{"compound": "RuS2", "space_group": "Pnnm", "system": "substitutional Co impurity at the Ru site (Co_Ru), substitution level 1/8", "method": "DFT-PBEsol", "total spin magnetic moment of the cell [μ_B]": 1, "maximum atom-resolved spin moment [μ_B]": 0.840}
{"compound": "CsCl-type RbI", "system": "substitutional Te impurity at the I site (Te_I), substitution level 1/16", "method": "DFT-PBE", "total spin magnetic moment of the cell [μ_B]": 1, "maximum atom-resolved spin moment [μ_B]": 0.305}
{"compound": "B3 AlP", "system": "neutral Al vacancy defect (Vac_Al), periodic cell with 54 atoms", "method": "DFT-r2SCAN", "remark": "doubtful: the moment doesn't fit the electron count, so bands are partly filled on this k-mesh", "total spin magnetic moment of the cell [μ_B]": 1.25, "maximum atom-resolved spin moment [μ_B]": 0.138}
{"compound": "willemite-II Si3N4", "system": "substitutional C impurity at the N site (C_N), substitution level 1/16", "method": "DFT-PBE", "remark": "doubtful", "total spin magnetic moment of the cell [μ_B]": 1}
{"compound": "SiGe15", "space_group": "P3m1", "system": "neutral Ge vacancy (site 12 of 15), 48-atom cell", "method": "AM05", "remark": "doubtful: the moment doesn't fit the electron count, so bands are partly filled on this k-mesh", "total spin magnetic moment of the cell [μ_B]": 0.500, "maximum atom-resolved spin moment [μ_B]": 0.070}
{"compound": "Ta2O5", "space_group": "Pmmn", "system": "substitutional Mo impurity at the Ta site (Mo_Ta), Mo doping level: 12.5%", "method": "DFT-PBE", "remark": "doubtful", "total spin magnetic moment of the cell [μ_B]": 1.001, "maximum atom-resolved spin moment [μ_B]": 0.783}
{"compound": "CrFeO3", "space_group": "R-3", "system": "Ni substituting for Fe, 1 in 8", "method": "DFT-PBE", "total spin magnetic moment of the cell [μ_B]": 14, "maximum atom-resolved spin moment [μ_B]": 3.508}
{"compound": "GeO2", "space_group": "Pa-3", "system": "neutral Ge vacancy defect (Vac_Ge), periodic cell with 24 atoms", "method": "DFT-PBEsol", "total spin magnetic moment of the cell [μ_B]": 4, "maximum atom-resolved spin moment [μ_B]": 0.445}
{"compound": "ScInN2", "space_group": "P4/nmm", "system": "neutral Sc vacancy, 32-atom cell", "method": "DFT-HSE06", "remark": "doubtful", "total spin magnetic moment of the cell [μ_B]": 3, "maximum atom-resolved spin moment [μ_B]": 0.377}
{"compound": "Ga3Al3PSb5", "space_group": "P3m1", "system": "neutral Al vacancy defect (Vac_Al) (site 1 of 3), periodic cell with 36 atoms", "method": "DFT (LDA)", "remark": "doubtful", "total spin magnetic moment of the cell [μ_B]": 0.218, "maximum atom-resolved spin moment [μ_B]": 0.014}
{"compound": "SiC7", "space_group": "P-42m", "system": "neutral Si vacancy defect (Vac_Si), -1% biaxial strain in the (001) plane, 32-atom supercell", "method": "RPBE", "total spin magnetic moment of the cell [μ_B]": 2, "maximum atom-resolved spin moment [μ_B]": 0.228}
{"compound": "In2Al4NAs5", "space_group": "P3m1", "system": "neutral As vacancy defect (Vac_As) (site 2 of 5), periodic cell with 36 atoms", "method": "DFT-PBE", "remark": "doubtful", "total spin magnetic moment of the cell [μ_B]": 0.124, "maximum atom-resolved spin moment [μ_B]": 0.034}
{"compound": "HfTiO4", "space_group": "I-4m2", "system": "substitutional Ta impurity at the Ti site (Ta_Ti), substitution level 1/5", "method": "DFT-PBE", "remark": "doubtful", "total spin magnetic moment of the cell [μ_B]": 0.123, "maximum atom-resolved spin moment [μ_B]": 0.029}
{"compound": "CdCr2Se4", "space_group": "I41/amd", "system": "substitutional Fe impurity at the Cd site (Fe_Cd), substitution level 1/4", "method": "mBJ", "total spin magnetic moment of the cell [μ_B]": 28, "maximum atom-resolved spin moment [μ_B]": 3.494}
{"compound": "Ta3VO10", "space_group": "Pm", "system": "substitutional F impurity at the O site (F_O) (site 1 of 10), F doping level: 5%", "method": "DFT-PBEsol", "total spin magnetic moment of the cell [μ_B]": 1, "maximum atom-resolved spin moment [μ_B]": 0.330}
{"compound": "AlN", "system": "neutral N vacancy defect (Vac_N), +2.4% biaxial strain in the (0001) plane, 48-atom supercell", "method": "DFT-r2SCAN", "total spin magnetic moment of the cell [μ_B]": 1, "maximum atom-resolved spin moment [μ_B]": 0.028}
{"compound": "GaAl3N4", "space_group": "P-43m", "system": "neutral Ga vacancy defect (Vac_Ga), periodic cell with 32 atoms", "method": "DFT-PBEsol", "total spin magnetic moment of the cell [μ_B]": 3, "maximum atom-resolved spin moment [μ_B]": 0.444}
{"compound": "Zn2HfSnO6", "space_group": "R3", "system": "Ag substituting for Zn (site 1 of 2), 25% Ag", "method": "PW91", "total spin magnetic moment of the cell [μ_B]": 1, "maximum atom-resolved spin moment [μ_B]": 0.343}
{"compound": "Mg2GeO4", "space_group": "P-3m1", "system": "P substituting for O (site 1 of 2), 1 in 16", "method": "DFT-PBE", "total spin magnetic moment of the cell [μ_B]": 0.998, "maximum atom-resolved spin moment [μ_B]": 0.301}
{"compound": "Rb3KH2F2", "space_group": "I4/mmm", "system": "neutral Rb vacancy (next to 4 F and 2 H), 32-atom cell", "method": "HSEsol", "remark": "doubtful", "total spin magnetic moment of the cell [μ_B]": 1}
{"compound": "MgZn3O4", "space_group": "I-42m", "system": "neutral Zn vacancy defect (Vac_Zn) (site 2 of 2), periodic cell with 32 atoms", "method": "PBEsol+D3", "total spin magnetic moment of the cell [μ_B]": 2, "maximum atom-resolved spin moment [μ_B]": 0.409}
{"compound": "Mg2Zn2S3Se", "space_group": "Cm", "system": "substitutional Ga impurity at the Zn site (Ga_Zn) (site 2 of 2), 12.5% Ga-doped, at a (10-10) biaxial strain of +1.6% (ordered structure's axes)", "method": "DFT-PBEsol", "remark": "doubtful: the moment doesn't fit the electron count, so bands are partly filled on this k-mesh", "total spin magnetic moment of the cell [μ_B]": 0.630, "maximum atom-resolved spin moment [μ_B]": 0.172}
{"compound": "Pb2SnI6", "space_group": "P-3m1", "system": "neutral Cu interstitial (Cu_i), periodic cell with 36 atoms", "method": "DFT (LDA)", "remark": "doubtful", "total spin magnetic moment of the cell [μ_B]": 0.037, "maximum atom-resolved spin moment [μ_B]": 0.016}
{"compound": "Lu3GaO6", "space_group": "R-3", "system": "neutral Ga vacancy defect (Vac_Ga) (site 2 of 2), periodic cell with 40 atoms", "method": "revPBE+D3(BJ)", "total spin magnetic moment of the cell [μ_B]": 3, "maximum atom-resolved spin moment [μ_B]": 0.295}
{"compound": "2H-MoS2", "space_group": "P63/mmc", "system": "Sb substituting for Mo, 12.5% Sb", "method": "DFT-HSE06", "remark": "doubtful", "total spin magnetic moment of the cell [μ_B]": 0.500, "maximum atom-resolved spin moment [μ_B]": 0.113}
{"compound": "ZrO2", "space_group": "Pca21", "system": "substitutional N impurity at the O site (N_O) (3-fold site), substitution level 1/16", "method": "r2SCAN+rVV10", "total spin magnetic moment of the cell [μ_B]": 1, "maximum atom-resolved spin moment [μ_B]": 0.647}
{"compound": "Ga5Al2As7", "space_group": "Cm", "system": "neutral Ga vacancy defect (Vac_Ga) (site 4 of 5), periodic cell with 42 atoms", "method": "DFT-r2SCAN", "total spin magnetic moment of the cell [μ_B]": 1.024, "maximum atom-resolved spin moment [μ_B]": 0.118}
{"compound": "Li2PdO2", "space_group": "Immm", "system": "substitutional N impurity at the O site (N_O), N doping level: 4.17%", "method": "DFT (LDA)", "total spin magnetic moment of the cell [μ_B]": 0.998, "maximum atom-resolved spin moment [μ_B]": 0.326}
{"compound": "Cs2MnTe2", "space_group": "C2/c", "system": "neutral H interstitial (H_i), periodic cell with 30 atoms", "method": "DFT-PBE", "total spin magnetic moment of the cell [μ_B]": 1, "maximum atom-resolved spin moment [μ_B]": 4.106}
{"compound": "Ga2AlP3", "space_group": "P3m1", "system": "neutral P vacancy defect (Vac_P) (site 4 of 6), periodic cell with 36 atoms", "method": "HSE03", "remark": "doubtful", "total spin magnetic moment of the cell [μ_B]": 1}
{"compound": "pyrite-type CdS2", "space_group": "Pa-3", "system": "Cl substituting for S, 6.25% Cl", "method": "DFT-PBE", "remark": "doubtful", "total spin magnetic moment of the cell [μ_B]": 0.999}
{"compound": "α-GaF3", "system": "substitutional Cd impurity at the Ga site (Cd_Ga), substitution level 1/8", "method": "DFT-PBE", "total spin magnetic moment of the cell [μ_B]": 1, "maximum atom-resolved spin moment [μ_B]": 0.161}